Simulation summary

[r2SCAN] tetragonal La5GeSe4 [I4/m, no. 87]: near-Fermi-level density of states (DOS, window half-width ≈ 0.4 eV) = 0.479 states/eV per atom
[PBEsol] Zr4GaPN2 [P-6m2]: near-Fermi-level density of states (DOS, window half-width ≈ 0.4 eV) = 0.295 states/eV per atom